PBEsol on HSE06 geometries gives Pd on Si's site in zinc-blende SiGe (F-43m) (an ordered alloy, charge -1, spin 1/2, about C1 symmetry, nucleus: Ge with 4 Si at 2.40 to 2.41 Å, 6.13 Å from the atom with the most spin) (remark: not the lowest state that a search found; the ground state is unsure; sensitive to the k-mesh; rough, as it's sensitive to the k-mesh; the isotropic part lacks core polarization) an isotropic hyperfine coupling A_iso of the ⁷³Ge nucleus of -8.06 MHz and an anisotropic ⁷³Ge hyperfine coupling constant b (A∥ = a + 2b) of -0.96 MHz.

DD-PBE0 on HSE06 geometries gives Cr_Ge in diamond-cubic germanium (at the measured lattice, charge 0, spin 1, about Td symmetry, nucleus: Ge with 4 Ge at 2.44 to 2.45 Å, 4.01 Å from the atom with the most spin, mean of 12 alike) (remark: may be spin-contaminated; the isotropic part lacks core polarization) an isotropic hyperfine coupling A_iso of the ⁷³Ge nucleus of -3.22 MHz and an anisotropic ⁷³Ge hyperfine coupling constant b (A∥ = a + 2b) of 0.29 MHz.

DD-PBE0 on HSE06 geometries gives N on O's site next to N on O's site in rutile GeO2 (P42/mnm) (charge -1, spin 1/2, about C1 symmetry, nucleus: Ge with 5 O at 1.89 to 1.90 Å and 1 N at 1.92 Å, 1.92 Å from the atom with the most spin) (remark: the isotropic part lacks core polarization) an isotropic hyperfine coupling A_iso of the ⁷³Ge nucleus of 15.6 MHz and an anisotropic ⁷³Ge hyperfine coupling constant b (A∥ = a + 2b) of 0.43 MHz.